Calculated properties

La₂Pd₃Ge (R3̄m) by HSE06 → lowest optical phonon frequency at Γ (imaginary shown as negative) 63.69 cm⁻¹
RbIrSe2 (R-3m), on the lattice of KIrSe2 by PET-OMat-S+D3(BJ) (machine-learned potential) → lowest optical phonon frequency at Γ (imaginary shown as negative) 89.01 cm⁻¹
RbAgPbF6 (P312) by r2SCAN+SOC → mean atomic volume 20.5 Å³ per atom
AgPtCu (P4/nmm) by EAM (force field) (remark: doubtful: it relaxed to a cell whose proportions differ from the given one's by over 8%) → lowest optical phonon frequency at Γ (imaginary shown as negative) 49.77 cm⁻¹
ZrFe₄Au (F4̄3m) by LDA → near-Fermi-level density of states (DOS, window half-width ≈ 0.2 eV) 1.126 states/eV per atom, spin polarisation in the vicinity of the Fermi level -22.88 %, highest spin moment of any atom 1.556 μB
W₂Mo₃ (Fmmm) by r2SCAN → near-Fermi-level density of states (DOS, window half-width ≈ 0.4 eV) 0.517 states/eV per atom
Sc2TiZn3 (Cmmm) by HSE06 → mean atomic volume 17.8 Å³ per atom
Sr₂CaO₃ (P3̄m1) by DD-RSH-CAM → calculated lowest direct band-gap energy E_dir 6.533 eV
ScZrCdZn (P4mm) by PBEsol → mean atomic volume 19.3 Å³ per atom
CuSi (Pm-3m) by HSE06 → near-Fermi-level density of states (DOS, window half-width ≈ 0.2 eV) 0.310 states/eV per atom, average vF 14.39 10⁵ m/s
Mg2Si (Fm-3m), -1.2% uniaxial strain along [001] by HSE06 → calculated lowest direct band-gap energy E_dir 2.584 eV, strain energy per atom 1.155 meV atom⁻¹, σ_uniaxial (tensile > 0) -1.458 GPa [measured: unstrained Mg2Si (Fm-3m): smallest direct gap 2.17 eV]
ScBS3 (C2/m) by evGW0@r2SCAN → calculated lowest direct band-gap energy E_dir 2.812 eV